crystal; symmetry; case; method; result
InAl₄N₂P₃; R3m, no. 160; (101̄0) biaxial strain, ε = +2%; HISS+SOC; "computed smallest direct gap 0.810 eV; energy relative to the unstrained cell 9.749 meV/atom; mean in-plane stress, positive in tension 4.615 GPa"
scandium tin niobium oxide (ScSn₂NbO₆); Amm2, no. 38; -; GW (G₀W₀@PBE); computed smallest direct gap 3.720 eV